DFT results

[PBE+D3] Na6CdBr8 [Fm-3m]: E_f = -1.77 eV/atom